BiO7Ti8 in Cmmm was studied in r2SCAN, where its bulk modulus B equals 166 GPa.